DFT results

UCaTl2Te4 (P2/m, #10) | r²SCAN+rVV10 | energy of formation -0.99 eV/atom
BaPd4O8 (R-3m) | r²SCAN shifted to the HSE06 gap | refractive index at long wavelengths 2.47 | electronic permittivity 6.10 | refractive index at 589 nm 2.82 | birefringence at long wavelengths 0.509 | birefringence at 589 nm 0.783 | onset of direct absorption at 1 per μm 1.42 eV
LiTlSeO4 (P63) | r²SCAN | distance to the next valence band 0.02 eV
Zn2Cu2La3As4 (P-3m1, #164) | r²SCAN | wavelength (dip in reflectance) 540 nm | reflectance (dip in reflectance) 38 %
PdNiSrSb2 (P4/nmm, #129) | r²SCAN | energy of formation -0.68 eV/atom
SnKRbSe2S (P-1, #2) | r²SCAN+rVV10 shifted to the HSE06 gap | refractive index at long wavelengths 2.06 | electronic permittivity 4.26 | refractive index at 589 nm 2.17 | birefringence at long wavelengths 0.188 | birefringence at 589 nm 0.228 | Abbe number 12
TlLi2KF6 (R3, #146) | r²SCAN | electron mass (in the ab plane) 0.81 m_e | electron mass (along c) 0.83 m_e
C16H12N2OS (P-1, #2) | r²SCAN+rVV10 | mean Bader basin volume (C) 10.6 Å³ | mean Bader basin volume (H) 6.3 Å³ | mean Bader basin volume (O) 17.6 Å³ | mean Bader basin volume (N) 14.0 Å³ | mean Bader basin volume (S) 26.3 Å³
Mn3AuN (Pm-3m) | r²SCAN | interband ε2 (3 eV) 14 | interband ε2 (5 eV) 9.3
SnCdNa2S4 (I-4, #82) | r²SCAN+rVV10 | field gradient Vzz (Cd) 5.69 ×10²¹ V/m² | field gradient's asymmetry (Cd) 0.00 | field gradient Vzz (Sn) 5.68 ×10²¹ V/m² | field gradient's asymmetry (Sn) 0.00 | field gradient Vzz (S) 12.6 ×10²¹ V/m² | field gradient's asymmetry (S) 0.55
LaMg5Ga3 (Cmcm) | r²SCAN | reflectance (450 nm) 63 % | reflectance (550 nm) 61 % | reflectance (633 nm) 62 % | reflectance (650 nm) 62 %
ScCo4Sn4Ge2 (I-42m) | r²SCAN (remark: metallic, and in good metals electrons carry most of the heat) | bulk over shear modulus 2.07 | longitudinal sound speed 5.07 km/s | transverse sound speed 2.75 km/s | mean sound speed 3.06 km/s | Debye temperature 355 K | minimum lattice thermal conductivity 0.89 W/(m K)
Re2Sm (P6_3/mmc, #194) | r²SCAN | colour CIELAB (L*) 82 | colour CIELAB (a*) -1 | colour CIELAB (b*) 4 | colour CIELAB (C*) 4
Ag2RhMg4 (R-3m, #166) | r²SCAN | plasma frequency 5.56 eV | rms Fermi velocity 7.49 ×10⁵ m/s | resistivity times mean free path 12.4 ×10⁻¹⁶ Ω m² | lowest plasma frequency 4.83 eV | highest plasma frequency 5.89 eV | resistivity times mean free path along best axis 11.4 ×10⁻¹⁶ Ω m²
Ca2BaGe2 (P2_1/m, #11) | r²SCAN | plasma frequency 1.39 eV | rms Fermi velocity 2.95 ×10⁵ m/s | resistivity times mean free path 93.7 ×10⁻¹⁶ Ω m² | lowest plasma frequency 0.47 eV | highest plasma frequency 2.16 eV | resistivity times mean free path along best axis 47.1 ×10⁻¹⁶ Ω m²
platinum tetrafluoride (P2/c, #13) | HSE06 | computed least direct gap 3.74 eV | computed band gap with spin-orbit coupling 3.63 eV | computed least direct gap with spin-orbit coupling 3.78 eV
W2Ir3B5 (Imm2) | r²SCAN | permittivity at 633 nm (ε1) 3.6 | permittivity at 633 nm (ε2) 23
MgY2LaO (P4/mmm, #123) | r²SCAN | quadrupole coupling size (O) 0.735 MHz | highest NQR line (O) 0.220 MHz
RbLiSeO4 (P63) | r²SCAN | elastic constant (C11) 47.8 GPa | elastic constant (C12) 25.8 GPa | elastic constant (C13) 22.4 GPa | elastic constant (C33) 74.6 GPa | elastic constant (C44) 21.6 GPa
In3CrS6 (R3) | r²SCAN | electron mass (in the ab plane) 1.5 m_e | electron mass (along c) 1.0 m_e
Bi2InLa (P4/mmm, #123) | r²SCAN+rVV10 | interband ε2 (0.5 eV) 100 | interband ε2 (0.75 eV) 59 | interband ε2 (1 eV) 33 | interband ε2 (1.25 eV) 24 | interband ε2 (1.5 eV) 21 | interband ε2 (2 eV) 14
MnLa7Cl12 (R-3, #148) | r²SCAN+rVV10 | energy above hull 95 meV/atom | cohesive energy 4.66 eV/atom | density 3.76 g/cm³
Sc7PtBr12 (R-3, #148) | r²SCAN+rVV10 | electron density of states mass 3.9 m_e | effective density of conduction states at 300 K 1.9e+20 per cm³ | distance to the next conduction band of its spin 0.00 eV | distance to the conduction bottom of the other spin 0.09 eV | hole mass 7.9 m_e | hole density of states mass 3.9 m_e
TlSrTbBr6 (P-31c) | r²SCAN+rVV10 | energy of formation -1.94 eV/atom
OsSr2LiN4 (P2_1/m, #11), Mössbauer hyperfine parameters of 189Os | r²SCAN | isomer shift against a source of ¹⁸⁹Ir (Os) -2.73 mm/s
Na2KRbO2 (P-3m1, #164) | r²SCAN | nearest neighbours (Na–O) 2.28 Å | nearest neighbours (K–Na) 2.91 Å | nearest neighbours (Rb–O) 3.10 Å
Y8CN3S3 (R-3m) | r²SCAN | plasma frequency 3.34 eV | rms Fermi velocity 5.00 ×10⁵ m/s | resistivity times mean free path 23.6 ×10⁻¹⁶ Ω m² | lowest plasma frequency 2.80 eV | highest plasma frequency 3.58 eV | resistivity times mean free path along best axis 21.0 ×10⁻¹⁶ Ω m²
ScTiRuO6 (P-31c) | r²SCAN | distance to the next valence band of its spin 0.00 eV
scandium tungstate (P2/c, #13) | r²SCAN | bulk modulus 132 GPa
GaV2Nb (P4/mmm, #123) | r²SCAN + spin-orbit coupling | orbital moments (spins along c, V) -0.025 μB | orbital moments (spins along a, V) -0.028 μB
C18H16N4Pt (C2/c, #15) | HSE06 | computed band gap 3.66 eV
Au6Ag6Ca (Immm, #71) | r²SCAN | unscreened plasma energy of free electrons 6.02 eV | least unscreened plasma energy over polarisations 5.77 eV | plasmonic quality −ε1/ε2 at 633 nm 2.0 | sunlight absorbed by an opaque piece 24 % | daylight through a 10 nm film 48 % | width of hyperbolic range 0.00 eV